Within optB88-vdW//rev-vdW-DF2, the reaction O2* → 2 O* on Ir(211) precovered with 1.6 acac per nm² (1.82 nm² cell, acac: acetylacetonate) (remark: the same calculation in rev-vdW-DF2 missed its lab check on clean surfaces' barriers; the layer has a lower arrangement that the search missed; the search may have missed a lower arrangement of the layer; no saddle was found on the path) is found to have a peak energy of the proposed pathway relative to the adsorbed products at infinite separation of 2.66 eV and a top of the proposed energy profile, with the gas-phase reactant as the zero of energy of -2.52 eV.

Within r2SCAN+rVV10//rev-vdW-DF2, the reaction CoCl2* + H* → CoCl* + HCl* on Co/Si-terminated CoSi(100) precovered with 15.4 H per nm² (1.17 nm² cell) (remark: the same calculation in rev-vdW-DF2 missed its lab check on clean surfaces' barriers; the energy of spin polarization is rev-vdW-DF2's; the program warned about an electronic state; no saddle, and the path may rise further; the slab's lower magnetic state isn't used) is found to have a peak energy of the proposed pathway relative to the adsorbed products at infinite separation of 0.87 eV.

Within optB88-vdW//rev-vdW-DF2, the reaction Si2H6* → 2 SiH3* on Si-terminated CoSi2(111) precovered with 2.7 Me-amd per nm² (1.49 nm² cell, Me-amd: N,N'-dimethylacetamidinate) (remark: the same calculation in rev-vdW-DF2 missed its lab check on clean surfaces' barriers; the layer has a lower arrangement that the search missed; the layer rearranges into a lower form than its reference; no saddle, and the path may rise further) is found to have a peak energy of the proposed pathway relative to the adsorbed products at infinite separation of 2.54 eV.